[r2SCAN+rVV10] pseudomorphic V/Al(111) (remark: this method missed its lab check on wetting): energy change per atom on transferring metal from its unstrained bulk to monolayer 1 (negative when it wets) = 0.80 eV, layer-resolved formation energy per atom, ML 2, relative to unstrained bulk metal = -0.12 eV, layer-resolved formation energy per atom, ML 3, relative to unstrained bulk metal = 0.11 eV, change in surface energy on adding the first monolayer, relative to the bulk metal = 1.86 J/m², first-layer binding energy per atom with respect to isolated gas-phase atoms (positive if bound) = 4.11 eV, energy per atom to bury the first monolayer beneath the top substrate layer = -1.03 eV
[r2SCAN+rVV10] pseudomorphic V/Au(110) (remark: this method missed its lab check on wetting): energy change per atom on transferring metal from its unstrained bulk to monolayer 1 (negative when it wets) = 0.50 eV, layer-resolved formation energy per atom, ML 2, relative to unstrained bulk metal = 0.70 eV, layer-resolved formation energy per atom, ML 3, relative to unstrained bulk metal = -0.20 eV, change in surface energy on adding the first monolayer, relative to the bulk metal = 0.67 J/m², first-layer binding energy per atom with respect to isolated gas-phase atoms (positive if bound) = 4.41 eV, energy per atom to bury the first monolayer beneath the top substrate layer = -0.43 eV
[rev-vdW-DF2] pseudomorphic Ir/V(100) (remark: the same calculation in r2SCAN+rVV10 missed its lab check on wetting): energy change per atom on transferring metal from its unstrained bulk to monolayer 1 (negative when it wets) = -1.09 eV, layer-resolved formation energy per atom, ML 2, relative to unstrained bulk metal = 1.18 eV, layer-resolved formation energy per atom, ML 3, relative to unstrained bulk metal = 0.04 eV, change in surface energy on adding the first monolayer, relative to the bulk metal = -1.96 J/m², first-layer binding energy per atom with respect to isolated gas-phase atoms (positive if bound) = 8.79 eV, energy per atom to bury the first monolayer beneath the top substrate layer = 0.19 eV
[DFT-PBEsol] pseudomorphic V/Rh(110) (remark: the same calculation in r2SCAN+rVV10 missed its lab check on wetting): energy change per atom on transferring metal from its unstrained bulk to monolayer 1 (negative when it wets) = -0.70 eV, layer-resolved formation energy per atom, ML 2, relative to unstrained bulk metal = 0.42 eV, layer-resolved formation energy per atom, ML 3, relative to unstrained bulk metal = -0.25 eV, change in surface energy on adding the first monolayer, relative to the bulk metal = -1.12 J/m², energy per atom to bury the first monolayer beneath the top substrate layer = -0.42 eV
[r2SCAN+rVV10] pseudomorphic Mg on bare cubic TaN(100) (remark: this method missed its lab check on wetting; depends on the slab's thickness, as the crystal is unstable; a soft, vacancy-free slab, unlike the real crystal; the slab's layers can slide, which moves energies by 0.2 eV): energy change per atom on transferring metal from its unstrained bulk to monolayer 1 (negative when it wets) = -0.22 eV, layer-resolved formation energy per atom, ML 2, relative to unstrained bulk metal = 0.01 eV, change in surface energy on adding the first monolayer, relative to the bulk metal = -0.37 J/m², first-layer binding energy per atom with respect to isolated gas-phase atoms (positive if bound) = 2.04 eV
[r2SCAN+rVV10] pseudomorphic Ag on single-layer WS₂ (remark: this method missed its lab check on wetting): energy change per atom on transferring metal from its unstrained bulk to monolayer 1 (negative when it wets) = 0.99 eV, layer-resolved formation energy per atom, ML 2, relative to unstrained bulk metal = 0.16 eV, layer-resolved formation energy per atom, ML 3, relative to unstrained bulk metal = 0.04 eV, change in surface energy on adding the first monolayer, relative to the bulk metal = 1.82 J/m², first-layer binding energy per atom with respect to isolated gas-phase atoms (positive if bound) = 2.18 eV
[DFT-PBEsol] epitaxial W film lattice-matched in plane to bare Ti-terminated TiN(111) (remark: the same calculation in r2SCAN+rVV10 missed its lab check on wetting; the slab's magnetism may be an artefact): energy change per atom on transferring metal from its unstrained bulk to monolayer 1 (negative when it wets) = 0.92 eV, layer-resolved formation energy per atom, ML 2, relative to unstrained bulk metal = 0.09 eV, layer-resolved formation energy per atom, ML 3, relative to unstrained bulk metal = 0.49 eV, change in surface energy on adding the first monolayer, relative to the bulk metal = 1.90 J/m², first-layer binding energy per atom with respect to isolated gas-phase atoms (positive if bound) = 8.23 eV
[r2SCAN+rVV10] pseudomorphic W/Al(100) (remark: this method missed its lab check on wetting): energy change per atom on transferring metal from its unstrained bulk to monolayer 1 (negative when it wets) = 1.59 eV, layer-resolved formation energy per atom, ML 2, relative to unstrained bulk metal = 0.62 eV, layer-resolved formation energy per atom, ML 3, relative to unstrained bulk metal = 0.55 eV, change in surface energy on adding the first monolayer, relative to the bulk metal = 3.19 J/m², first-layer binding energy per atom with respect to isolated gas-phase atoms (positive if bound) = 6.77 eV, energy per atom to bury the first monolayer beneath the top substrate layer = -1.05 eV